gas-phase abstraction Ti(N(CH3)2)2Cl2 + NH2 → Ti(CH3NCH2)(N(CH3)2)Cl2 + NH3 / ωB97M-V//ωB97X-D3(BJ) (remark: this method missed its lab check on transition metals' reaction enthalpies) / Δ_rH(298 K): -141.0 kJ mol⁻¹ / reaction Gibbs energy Δ_rG at 100 °C and 1 bar: -143.1 kJ mol⁻¹ / reaction Gibbs energy Δ_rG at 200 °C and 1 bar: -143.0 kJ mol⁻¹ / reaction Gibbs energy Δ_rG at 300 °C and 1 bar: -142.8 kJ mol⁻¹ / reaction Gibbs energy Δ_rG at 400 °C and 1 bar: -142.5 kJ mol⁻¹
gas-phase abstraction Zr(N(CH3)2)4 + CH3 → Zr(CH3NCH2)(N(CH3)2)3 + CH4 / PBE0-D3(BJ)//ωB97X-D3(BJ) (remark: the same calculation in ωB97M-V missed its lab check on transition metals' reaction enthalpies) / Δ_rH(298 K): -71.7 kJ mol⁻¹